According to DFT-r2SCAN, MnNiAs (#62) has a largest atomic moment of 3.92 μB, a magnetisation of 1.12 T, a size of the spin polarisation at Fermi level of 78 % and a lead of parallel spins over the best other order of 18 meV per magnetic atom.